First-principles data

At the PBEsol level, Al5 Hf1 Mn2 in I4/mmm, #139 shows an energy of formation of -0.3 eV per atom.